Calculated properties

Within PBEsol + a Boltzmann size-effect model, CuMg2 in Fddd, orthorhombic (averaged over orientations, single crystal with fully diffuse surfaces, with a the shortest axis and c the longest) (remark: not checked against measurements; its bulk resistivity comes from a calculation that missed its lab check) is found to have a film resistivity ρ at t = 5 nm, T = 295 K of 17.7 μΩ cm, a film resistivity ρ at t = 10 nm, T = 295 K of 12.3 μΩ cm, a film resistivity ρ at t = 20 nm, T = 295 K of 9.16 μΩ cm and a film resistivity ρ at t = 50 nm, T = 295 K of 7.14 μΩ cm.
FeB-type HfSi ((001) top surface, current along [010], single crystal with fully diffuse surfaces) was studied in r²SCAN + a Boltzmann size-effect model (remark: not checked against measurements; its bulk resistivity comes from a calculation that missed its lab check), where its film resistivity ρ at t = 5 nm, T = 295 K equals 36.5 μΩ cm, its film resistivity ρ at t = 10 nm, T = 295 K equals 27.9 μΩ cm and its film resistivity ρ at t = 20 nm, T = 295 K equals 22.7 μΩ cm.
Cu2ScAl in Fm-3m ((110) top surface, current along [1-10], single crystal with fully diffuse surfaces) was studied in r²SCAN + a Boltzmann size-effect model (remark: not checked against measurements; its bulk resistivity comes from a calculation that missed its lab check), where its film resistivity ρ at t = 5 nm, T = 295 K equals 29.1 μΩ cm, its film resistivity ρ at t = 10 nm, T = 295 K equals 21.7 μΩ cm and its film resistivity ρ at t = 20 nm, T = 295 K equals 17.5 μΩ cm.
Within r²SCAN + a Boltzmann size-effect model, B32 ZnLi ((111) top surface, current along [10-1], single crystal with fully diffuse surfaces) (remark: not checked against measurements; its bulk resistivity comes from a calculation that missed its lab check) is found to have a film resistivity ρ at t = 5 nm, T = 295 K of 15.8 μΩ cm, a film resistivity ρ at t = 10 nm, T = 295 K of 11.5 μΩ cm and a film resistivity ρ at t = 20 nm, T = 295 K of 9.28 μΩ cm.
Within r²SCAN + a Boltzmann size-effect model, α-ThSi2-type LaSi2 ((001) top surface, current in that plane and perpendicular to [100], single crystal with fully diffuse surfaces) (remark: not checked against measurements; its bulk resistivity comes from a calculation that missed its lab check) is found to have a film resistivity ρ at t = 5 nm, T = 295 K of 33.8 μΩ cm, a film resistivity ρ at t = 10 nm, T = 295 K of 28.1 μΩ cm and a film resistivity ρ at t = 20 nm, T = 295 K of 25.0 μΩ cm.
SnNi3 in Pmmn, orthorhombic (averaged over orientations, single crystal with fully diffuse surfaces, with the a axis shorter than b) was studied in RPBE + a Boltzmann size-effect model (remark: not checked against measurements; its bulk resistivity comes from a calculation that missed its lab check), where its film resistivity ρ at t = 5 nm, T = 295 K equals 19.5 μΩ cm, its film resistivity ρ at t = 10 nm, T = 295 K equals 14.4 μΩ cm, its film resistivity ρ at t = 20 nm, T = 295 K equals 11.7 μΩ cm and its film resistivity ρ at t = 50 nm, T = 295 K equals 10.1 μΩ cm.
Within r²SCAN + a Boltzmann size-effect model, Cu2LiSi in Fm-3m, cubic ((001) top surface, current along [110], single crystal with fully diffuse surfaces) (remark: not checked against measurements; its bulk resistivity comes from a calculation that missed its lab check) is found to have a film resistivity ρ at t = 5 nm, T = 295 K of 13.6 μΩ cm, a film resistivity ρ at t = 10 nm, T = 295 K of 10.0 μΩ cm and a film resistivity ρ at t = 20 nm, T = 295 K of 7.80 μΩ cm.
PtLi in P-6m2, hexagonal ((11-20) top surface, current along [0001], single crystal with fully diffuse surfaces) was studied in r²SCAN + a Boltzmann size-effect model (remark: not checked against measurements; its bulk resistivity comes from a calculation that missed its lab check), where its film resistivity ρ at t = 5 nm, T = 295 K equals 50.3 μΩ cm, its film resistivity ρ at t = 10 nm, T = 295 K equals 32.2 μΩ cm and its film resistivity ρ at t = 20 nm, T = 295 K equals 22.1 μΩ cm.